tetragonal HgNa₂S₂ (space group I4/mmm, No. 139) by PET-OMAD-S (machine-learned potential) -> C11 38.81 GPa, C12 15.95 GPa, C13 6.83 GPa, C33 71.45 GPa, C44 -0.92 GPa
cubic AuHfMnRh (space group F4̄3m, No. 216) by PET-OMat-S (machine-learned potential) -> C11 135.2 GPa, C12 149.3 GPa, C44 44.55 GPa